DFT results

AgGaSe2 in P-4m2 / PBEsol / energy of formation -0.38 eV/atom; vs expt.: AgGaSe2 (I-42d): formation enthalpy = -239.4 kJ/mol (298 K, EMF)
AlBiGaN in Pmn21, no. 31 / optB88-vdW / energy of formation -0.27 eV/atom
AsClSe in P21/m, no. 11 / rev-vdW-DF2 / energy of formation -0.44 eV/atom
Na2Se4SnZn in Fmm2, no. 42 / PBEsol / energy of formation -0.70 eV/atom
C8Hf2Mo3Ta3 in P2/m, no. 10 / MACE-MPA-0 (machine-learned potential) / energy of formation -0.49 eV/atom
NSc2Te in P4/mmm, no. 123 / rSCAN / energy of formation -0.76 eV/atom
PbSr5Te6 in P-31m, no. 162 / MS2 / energy of formation -1.54 eV/atom
Al4Co3Ru in P4/mmm, no. 123 / MACE-MPA-0 (machine-learned potential) / energy of formation -0.62 eV/atom
ordered In0.8Ga0.2As in I-4, no. 82 / PBEsol / energy of formation -0.22 eV/atom
AuMo3 in Pm-3n, no. 223 / r²SCAN+rVV10 / energy of formation 0.17 eV/atom
RuPtP in F-43m / LDA / energy of formation -0.52 eV/atom
CuMnSn in Pnma, no. 62 / PBEsol / energy of formation 0.16 eV/atom
NiCo2Al3 in I4/mmm / revTPSS (remark: doubtful: it includes the strain energy of another functional's geometry) / energy of formation -0.61 eV/atom
Co2Np in R-3m, no. 166 / PET-OMat-S (machine-learned potential) (remark: doubtful) / energy of formation -0.07 eV/atom
Br6CdPb2 in R-3m, no. 166 / HSE06 (remark: doubtful: it includes the strain energy of another functional's geometry) / energy of formation -1.02 eV/atom
Al5Co3GeIr3 in Cmm2, no. 35 / LDA (remark: doubtful: it includes the strain energy of another functional's geometry) / energy of formation -0.70 eV/atom